DFT results

Ir(111), with a quarter layer of O in fcc hollows (2×2), surface Ir atom (bonded to 9 Ir, and to Si of the adsorbate; 1.2 Å below the adsorbate-free surface's top heavy atom) beside reacted SiBr4 (split into Br2Si (on Ir and O) and 2 × Br (on Ir)), coverage 0.98 per nm² / r²SCAN+rVV10 (remark: other products may be lower) / shortest Ir–Ir bond: 2.66 angstrom / longest Ir–Ir bond length: 2.75 angstrom / surface–adsorbate Ir–Si bond length: 2.33 angstrom